First-principles data

## W(110) (clean surface), surface W atom (bonded to 10 W, and to Si of the adsorbate; level with the adsorbate-free surface's top heavy atom) beside the adsorbed product of the step SiCl4 → SiCl3* + Cl*, adsorbate coverage of 0.88 per nm²
r2SCAN+rVV10 results
remark: the product may have lower forms
shortest bond length W-W: 2.70 Å
longest bond length W-W: 3.20 Å
bond length W-Si (to the adsorbate): 2.43 Å